| Crystal | System | Theory | Remark | log10 of the equilibrium fractional coverage of the molecular (non-dissociated) precursor state at 250 °C, ignoring its reactions |
|---|---|---|---|---|
| bare W(110) | methoxo(methyl)bis(methylcyclopentadienyl)hafnium adsorbed on a full inhibitor layer of bis(dimethylamino)dimethylsilane (bound by SiMe2(NMe2)2 → SiC4H12N* + C2H6N*; 1.3 per nm²), less one molecule per cell,, 1.48 nm² cell, gas at 10 Pa | transition-state theory on optB88-vdW//r²SCAN+rVV10 | not checked against measurements; with estimated vibrations | -2.6 |
| clean ruthenium (0001) surface | RuO4 adsorbed on a full inhibitor layer of butanal (bound by butanal → C4H7O* + ½ H2; 3.8 per nm²), less one molecule per cell,, at a gas pressure of 10 Pa, in a 1.57 nm² simulation cell | transition-state theory on r²SCAN+rVV10 | not checked against measurements; with estimated vibrations | 0.0 |
| amorphous Si3N4 surface with 4.3 NH2 nm⁻² and 4.3 NH nm⁻² | dichlorobis(cyclopentadienyl)hafnium adsorbed, at a gas pressure of 10 Pa, in a 1.16 nm² simulation cell | transition-state theory on rev-vdW-DF2//r²SCAN+rVV10 | not checked against measurements; one patch of a glass that a learned potential made; the reference surface relaxed to a lower form; the slab has a lower form | -6.6 |
| clean copper (111) surface | HfI4 adsorbed on a full inhibitor layer of pyridine (bound by pyridine → C5H4N* + ½ H2; 4.7 per nm²), less one molecule per cell,, at a gas pressure of 10 Pa, in a 1.48 nm² simulation cell | transition-state theory on rev-vdW-DF2//r²SCAN+rVV10 | not checked against measurements; the inhibitors move aside, over an unknown barrier; with estimated vibrations | -4.0 |